formula & symmetry & functional & volumetric mass density [g/cm3] & E_hull (compound itself excluded from the hull) [meV atom⁻¹] & E_coh [eV atom⁻¹] & DOS at the Fermi level [per eV per atom] \\
\hline
PdCo & No. 62 & DFT-PBE & 10.29 & 61 & 4.31 & 1.11 \\